| crystal | system | theory | remark | result |
|---|---|---|---|---|
| polar orthorhombic (Pca21) Hf0.5Zr0.5O2 with Sn on 12.5% of the cation sites | stress-free, one quasi-random Hf14Zr14Sn4O64 cell, lowest unconstrained path found for polarization reversal in 32 formula units | PBEsol | not checked against measurements; the saddle is unconfirmed | switching barrier 50.8 meV per formula unit |
| HfO<sub>2</sub> (polar orthorhombic, No. 29) doped with Al on 6.25% of cation sites and F on 3.12% of anion sites | stress-free, one quasi-random Hf30Al2O62F2 cell, uniform polarization reversal through the tetragonal structure | HSE06 on r²SCAN+rVV10 geometries | not checked against measurements; the tetragonal structure is distorted | switching barrier 65.8 meV per formula unit |
| polar orthorhombic HfO<sub>2</sub> (space group Pca2₁) | (001) film at -1% biaxial strain, uniform polarization reversal with oxygen crossing the cation planes, through Pbcm | HSE06 on r²SCAN+rVV10 geometries | not checked against measurements | switching barrier 197.2 meV per formula unit |
| Pca21-phase HfO<sub>2</sub> doped with 3.12% Al and 3.12% Sc (cation-site basis) and containing 1.56% compensating O vacancies (O-site basis) | stress-free, one quasi-random Hf30AlScO63 cell, uniform polarization reversal through the tetragonal structure | LDA | not checked against measurements | switching barrier 58.6 meV per formula unit; energy of the reversed state relative to the start, with the dopants left in place 19.8 meV per formula unit; spontaneous polarization (half the charge switched along c) 52.5 μC/cm² |